Calculated properties

Within r2SCAN+rVV10, BiInWSe5 (space group P-1) is found to have a formation energy of -0.54 eV per atom.
silver zinc indium selenide (AgZn2InSe4) (space group P63mc) was studied in r2SCAN+rVV10, where its formation energy equals -0.63 eV per atom.
intermetallic CoNiPd2 (space group P4/mmm) was studied in DFT (r2SCAN), where its formation energy equals 0.05 eV per atom.
TiCu3Si3 (space group P6/mmm) was studied in DFT (r2SCAN), where its formation energy equals -0.09 eV per atom.
Within r2SCAN+rVV10, ZnNiSb2S5 (space group P3m1) is found to have a formation energy of -0.41 eV per atom.
Within DFT (r2SCAN), Lu2Zn2O5 (space group P21/c) is found to have a formation energy of -2.80 eV per atom.
intermetallic ReFeNi2 (space group Pmma) was studied in DFT (r2SCAN), where its formation energy equals 0.02 eV per atom.
Sb2TeS2 (space group P2/c) was studied in optB86b-vdW, where its formation energy equals -0.13 eV per atom.
Within DFT (r2SCAN), intermetallic CrAgIn8 (space group P4/nmm) is found to have a formation energy of 0.02 eV per atom.
MgB12H12 (magnesium dodecahydro-closo-dodecaborate) (space group R-3) was studied in DFT (r2SCAN), where its formation energy equals -0.27 eV per atom.
tantalum silicide (Ta4Si) (space group Pbcm) was studied in DFT (r2SCAN), where its formation energy equals -0.30 eV per atom.
Within DFT (r2SCAN), calcium hafnium arsenide (Ca4HfAs4) (space group P212121) is found to have a formation energy of -1.33 eV per atom.
Within DFT (r2SCAN), titanium niobium arsenide (Ti3NbAs2) (space group Pmc21) is found to have a formation energy of -0.89 eV per atom.
Within DFT (r2SCAN), Ca2In2O5 (space group Pnma) is found to have a formation energy of -2.41 eV per atom.
magnesium tin phosphide (Mg6Sn5P12) (space group I-43m) was studied in DFT (r2SCAN), where its formation energy equals -0.20 eV per atom.
Ge3N4 (germanium nitride) (space group Imma) was studied in DFT (r2SCAN), where its formation energy equals -0.02 eV per atom. Experimentally, Ge3N4 (phase not stated) has a formation enthalpy of -63 kJ/mol.